First-principles data

Task: estimate the r2SCAN result for Sr(OH)Cl [P6_3mc].
Answer: largest Pockels coefficient 2.80 pm/V, largest n3r 11.7 pm/V and largest n3r over the permittivity along the field 2.12 pm/V

Q: What does r2SCAN give for HP-Bi2O3 [P31c]?
A: The largest Pockels coefficient is 9.50 pm/V, the largest n3r is 158 pm/V and the largest n3r over the permittivity along the field is 4.23 pm/V.

Task: estimate the r2SCAN result for CaBiO3 [R3].
Answer: largest Pockels coefficient 10.4 pm/V, largest n3r 155 pm/V and largest n3r over the permittivity along the field 7.11 pm/V

Q: What does r²SCAN and r²SCAN+rVV10 give for Ga2Te2Se [Cc]?
A: The largest Pockels coefficient is 9.08 pm/V, the largest n3r is 221 pm/V and the largest n3r over the permittivity along the field is 16.9 pm/V.

Q: What does r2SCAN give for tetragonal Y2Ge2O7?
A: The largest Pockels coefficient is 0.03 pm/V, the largest n3r is 0.21 pm/V and the largest n3r over the permittivity along the field is 0.02 pm/V.

Task: estimate the r²SCAN and r²SCAN+rVV10 result for CdS [R3m].
Answer: largest Pockels coefficient 3.31 pm/V, largest n3r 42.2 pm/V and largest n3r over the permittivity along the field 4.71 pm/V

Task: estimate the r2SCAN result for HfZrRh2Sb2 [R3m].
Answer: largest Pockels coefficient 0.28 pm/V, largest n3r 16.3 pm/V and largest n3r over the permittivity along the field 0.77 pm/V

Q: What does r2SCAN give for GaP3O9 [Cc]?
A: The largest Pockels coefficient is 0.64 pm/V, the largest n3r is 2.70 pm/V and the largest n3r over the permittivity along the field is 0.47 pm/V.

Q: What does r2SCAN give for MgZnTi2O6 [R3]?
A: The largest Pockels coefficient is 1.56 pm/V, the largest n3r is 18.1 pm/V and the largest n3r over the permittivity along the field is 0.77 pm/V.

Task: estimate the r²SCAN and r²SCAN+rVV10 result for AgC4N3 [Ima2].
Answer: largest Pockels coefficient 3.66 pm/V, largest n3r 21.2 pm/V and largest n3r over the permittivity along the field 3.89 pm/V

Q: What does r²SCAN and r²SCAN+rVV10 give for ordered InSe0.5S0.5 [P3m1]?
A: The largest Pockels coefficient is 12.7 pm/V, the largest n3r is 167 pm/V and the largest n3r over the permittivity along the field is 27.0 pm/V.

Q: What does r2SCAN give for Cu2ZnSiSe2S2 [Fmm2]?
A: The largest Pockels coefficient is 1.70 pm/V, the largest n3r is 35.9 pm/V and the largest n3r over the permittivity along the field is 3.65 pm/V.